Simulation summary

With r²SCAN, we obtain for CaAg<sub>3</sub>Sb<sub>2</sub> [Immm] an imaginary dielectric function ε<sub>2</sub> (interband only) at 3 eV of 17 and an imaginary dielectric function ε<sub>2</sub> (interband only) at 5 eV of 6.2.
With r²SCAN, we obtain for ScTi<sub>2</sub>Al<sub>4</sub> [I4/mmm] an E<sub>form</sub> of -0.45 eV/atom.